Calculated properties

We ran RPBE ΔSCF on r2SCAN+rVV10 geometries on a Pt atom (bonded to 8 C) of intact adsorbed Pt(MeCp)Me3 on bare CoSi2(111), ending in a Si-Co-Si trilayer (coverage 0.91 per nm²) (remark: not checked against measurements; a charge-transfer final state, so the main line may lie higher; less sure for a transition metal in a compound) and found that its core-level Pt 4f7/2 binding-energy shift (relative to Pt bonded to 8 C in gaseous Pt(MeCp)Me3, after adding the adsorbate-free surface's work function) is -0.31 eV.
When a Pt atom (bonded to 6 C, and to Ru of the surface) of intact adsorbed Pt(MeCp)Me3 on adsorbate-free Ru (0001) facet (0.99 nm⁻² coverage) is calculated with RPBE ΔSCF on r2SCAN+rVV10 geometries (remark: not checked against measurements; partly dissociated, with a bond stretched by over 18%; at best metastable, as a reacted form is lower; less sure for a transition metal in a compound), the core-level Pt 4f7/2 binding-energy shift (relative to Pt bonded to 8 C in gaseous Pt(MeCp)Me3, after adding the adsorbate-free surface's work function) is -0.99 eV.
When a Pt atom (bonded to 8 C) of intact adsorbed Pt(MeCp)Me3 on Ir(111)-(2×2) with 0.25 ML of O in fcc sites (0.98 nm⁻² coverage) is calculated with r2SCAN ΔSCF on r2SCAN+rVV10 geometries (remark: not checked against measurements; less sure for a transition metal in a compound), the core-level Pt 4f7/2 binding-energy shift (relative to Pt bonded to 8 C in gaseous Pt(MeCp)Me3, after adding the adsorbate-free surface's work function) is 0.13 eV, the initial-state part of the Pt 4f7/2 shift (relative to Pt bonded to 8 C in gaseous Pt(MeCp)Me3, after adding the adsorbate-free surface's work function) is 2.10 eV and the final-state (screening) part of the Pt 4f7/2 shift (relative to Pt bonded to 8 C in gaseous Pt(MeCp)Me3, after adding the adsorbate-free surface's work function) is -1.97 eV.
We ran RPBE ΔSCF on r2SCAN+rVV10 geometries on a Pt atom (bonded to 4 C, and to Ti of the surface) of intact adsorbed Pt(MeCp)Me3 on TiN(100) (clean surface) (0.86 nm⁻² coverage) (remark: not checked against measurements; partly dissociated, with a bond stretched by over 18%; less sure for a transition metal in a compound) and found that its core-level Pt 4f7/2 binding-energy shift (relative to Pt bonded to 8 C in gaseous Pt(MeCp)Me3, after adding the adsorbate-free surface's work function) is -3.54 eV.